DFT results

ZrSiN2O (No. 9), at the lattice parameters of GeSiN2O / PBEsol / calculated E_g^dir: 3.170 eV
alpha-Bi2SeO5 (Aem2) / HSE06@PBE / calculated E_g^dir: 3.973 eV
LiYHf2O6 (No. 123) / r²SCAN / calculated E_g^dir: 3.984 eV
ScInN2 (P4/mmm), -0.5% uniaxial strain along [001] / LDA / calculated E_g^dir: 1.017 eV
ordered ZnGa0.5In1.5O4 (No. 166) / PBEsol / calculated E_g^dir: 1.461 eV
ordered Mg0.875Zn0.125O (No. 65), -1.5% [100] uniaxial strain / LDA / calculated E_g^dir: 4.325 eV
CdPb3O4 (No. 99) / r2SCAN+rVV10 / calculated E_g^dir: 1.901 eV
AlInO3 (R3c), -3% uniaxial strain along [11-20] / HSE06@PBE / calculated E_g^dir: 4.314 eV